We ran RPBE//rev-vdW-DF2 on CH3CCH2* → CH3CCH* + H* on the Al-terminated NiAl(100) surface (remark: not checked against measurements) and found that its ΔEr (each adsorbed species calculated separately) is -0.31 eV.
When CH2C(C)CH2* dissociation to CH2C(C)CH* + H* on the RuAl(110) surface exposing both Al and Ru is calculated with optB88-vdW//rev-vdW-DF2 (remark: not checked against measurements), the ΔEr (each adsorbed species calculated separately) is 0.03 eV.
We ran RPBE//r²SCAN+rVV10 on the etch step *GeF + HF(g) → *GeF-F + H (on 1 O) (HF splitting its H-F bond; once the site has reacted with 1 HF) on adsorbate-free rutile GeO2(110) (cell area 1.07 nm²) (remark: not checked against measurements; other bonds change too; sensitive to the slab's thickness) and found that its E(product) − E(separated reactants) is 0.23 eV.
When the reaction H* + H* → H2(g) (recombinative desorption) at two top atoms that face each other across a trough (Si-H and Si-H) on H-covered Si(110) (1.25 nm² cell) is calculated with HSE06-D3(BJ)//r²SCAN+rVV10 (remark: not checked against measurements), the reaction energy including product desorption is 2.32 eV, the reaction energy ΔE before by-product desorption, products adsorbed is 2.27 eV and the desorption energy of the gas-phase product is 0.05 eV.